Computed values

- rhombohedral Zn₂InPSe₂ [R3m], temperature: 300: Boltzmann equation in r2SCAN+rVV10 average lattice thermal conductivity at 300 K (r2SCAN+rVV10) 13.3 W/(m·K), lowest principal lattice thermal conductivity at 300 K from the phonon Boltzmann equation with r2SCAN force constants 12.22 W/(m·K), max/min LTC anisotropy at 300 K (DFT-r2SCAN + BTE) 1.13, r2SCAN Boltzmann-equation mean phonon linewidth relative to frequency at 300 K 0.89 %, relative coherence contribution to the lattice thermal conductivity at 300 K (BTE, r2SCAN) 0.45 %